Computed values

PtSeO₄ in I4̄ was studied in DFT-PBEsol, where its minimum optical phonon frequency ω_min at the Γ point (imaginary modes negative) equals 168.0 1/cm.
InP (-2.25% (110) biaxial strain, out-of-plane dimension fixed) was studied in TM, where its calculated electronic band gap equals 1.02 eV. When unstrained InP (F-43m) is measured, the band gap is 1.34 eV (298 K).
Within PET-OMat-S (machine-learned potential), MgCd₂CuO₄ in R3m is found to have an elastic stiffness c44 of 14.44 GPa, a Voigt-Reuss-Hill Poisson ratio ν_VRH of 0.404, an aggregate compressional wave velocity V_P of 4.827 km/s, a v_t (polycrystal) of 1.940 km/s and a Debye temperature from elastic constants of 268.9 K.
In₃AlN₃P in Cm was studied in DFT (LDA), where its average volume per atom equals 15.8 Å3/atom.